First-principles data

Crystal, Symmetry, Method, Mean atomic volume [A^3/atom]
ordered Ge0.5Si0.5O2, "Cmmm, No. 65", PET-MAD-S 1.6+D3(BJ) (machine-learned potential), 8.5